Formula & Symmetry & Case & Theory & Remark & Result \\
\hline
trigonal SnZrScC & P-3m1, #164 & - & WC & - & density of states within about 0.2 eV of the Fermi energy 0.450 states/eV per atom \\
BaAgSeF & P4/nmm & +3% uniaxial strain along [100] & LDA & - & E(ε) − E(0) 4.296 meV atom⁻¹; uniaxial normal stress (compression negative) 2.280 GPa \\
tetragonal Al3PdSr & I4mm, #107 & - & PBEsol & - & lowest optical-branch frequency at the BZ center (negative for an imaginary mode) 102.9 1/cm \\
monoclinic SnTiSe4 & C2/m, #12 & biaxially strained by +2.4% in the (100) plane, cell otherwise fixed & HSE06+D3(BJ) & - & calculated band gap 0.00 eV \\
tetragonal HfCs2Br5I & I4mm, #107 & uniaxially strained by +1% along [110] & PBEsol & without LO-TO splitting & top zone-centre optical mode 195 1/cm \\
rhombohedral B2NAs & R3m, #160 & cell parameters taken from B2NP & LDA & - & density of states within about 0.2 eV of the Fermi energy 0.067 states/eV per atom \\
BaMn2As2O & P4/mmm & - & PBEsol & - & calculated band gap 0.00 eV \\
Al2C & P63/mmc & - & PBEsol & - & E_form -0.02 eV per atom \\
hexagonal BiCa & P6_3/mmc, #194 & +0.8% (0001) biaxial strain & r2SCAN & doubtful & E(ε) − E(0) 1.214 meV atom⁻¹ \\
PbMgSnS3 & P3m1 & - & HSE03 & - & calculated lowest direct bandgap 0.755 eV \\
Cu2In2S3Te & C2 & - & PBEsol & - & average volume per atom 22.7 A^3/atom \\
cubic Na3AsS4 & I-43m, #217 & - & PBEsol+D3(BJ) & - & average volume per atom 19.9 A^3/atom \\
rhombohedral ordered Mg0.4Hg0.6S0.8Te0.2 & R3m, #160 & - & r2SCAN+SOC & doubtful: it includes the strain energy of another functional's geometry & E_form -0.67 eV per atom \\
tetragonal Ni4Cr & I4/m, #87 & - & r2SCAN & - & average volume per atom 10.5 A^3/atom \\
tetragonal NbCaNO2 & P4mm, #99 & - & r2SCAN & doubtful & CBM effective mass 0.68 m0 \\
tetragonal ZnCu6Pt & P4/mmm, #123 & - & PBEsol & without LO-TO splitting & top zone-centre optical mode 242 1/cm \\
rhombohedral ordered Sn0.125Si0.875 & R3m, #160 & biaxially strained by -3% in the (0001) plane, cell otherwise fixed & revM06 & - & calculated lowest direct bandgap 2.444 eV \\
tetragonal HgBeGe2P4 & I-4, #82 & - & HSE06 & - & C13 59.07 GPa; C33 139.0 GPa; C44 68.85 GPa; Voigt-Reuss-Hill Poisson ratio ν_VRH 0.234; polycrystalline longitudinal sound velocity 5.598 km/s; polycrystalline transverse sound velocity 3.300 km/s \\
tetragonal Sn2CaS3 & I4/mmm, #139 & uniaxially strained by +1.5% along [100] & vdW-DF3-opt2 & - & E(ε) − E(0) 1.171 meV atom⁻¹; uniaxial normal stress (compression negative) 1.105 GPa \\
MgInAlSe4 & I-4 & +1% biaxial strain in the (110) plane & HSE06 & - & calculated lowest direct bandgap 2.801 eV \\
tetragonal ordered Zr2In0.5Ga0.5 & I422, #97 & - & PBEsol & - & bulk modulus K 109 GPa \\
monoclinic Ag3Na2Br5 & C2/m, #12 & - & HSE12s & - & calculated lowest direct bandgap 3.236 eV \\
Fr3CsAt4 & Im-3m & - & HSE06 & - & E_form -1.75 eV per atom \\
monoclinic ordered SrAl0.5In1.5 & Cm, #8 & - & MACE-MPA-0 (machine-learned potential) & - & lowest optical-branch frequency at the BZ center (negative for an imaginary mode) 55.72 1/cm \\
hexagonal PdKCsSi2 & P-6m2, #187 & - & r2SCAN & - & CBM effective mass 0.34 m0 \\
monoclinic ordered Al0.75Ga0.25As0.5Sb0.5 & C2, #5 & - & MACE-MPA-0 (machine-learned potential) & - & polycrystalline longitudinal sound velocity 4.767 km/s; polycrystalline transverse sound velocity 2.604 km/s; Debye temperature from elastic constants 290.4 K \\
ZnAl2Te4 & Fd-3m & - & PET-MAD-S 1.6 (machine-learned potential) & - & total energy with respect to the P-42m structure 71.22 meV atom⁻¹ \\
tetragonal GeSi5 & I-4m2, #119 & uniaxially strained by -2.4% along [001] & rev-vdW-DF2 & - & E(ε) − E(0) 4.279 meV atom⁻¹; uniaxial normal stress (compression negative) -2.679 GPa \\
monoclinic SnSc4O8 & C2/m, #12 & - & TASK & - & calculated lowest direct bandgap 5.372 eV \\
monoclinic ordered Rb0.5Na0.5IO3 & Pm, #6 & - & PBEsol & without LO-TO splitting & top zone-centre optical mode 768 1/cm \\
orthorhombic AlGaS3 & Cmc2_1, #36 & - & HSE06+D3(BJ) & - & average volume per atom 18.8 A^3/atom \\
rhombohedral Bi2BaO4 & R-3m, #166 & - & rVV10 & - & harmonic mean of the directional hole effective masses 1.117 m0; Hill shear modulus 13.13 GPa; E_Hill 36.81 GPa; C11 106.5 GPa; C12 88.40 GPa \\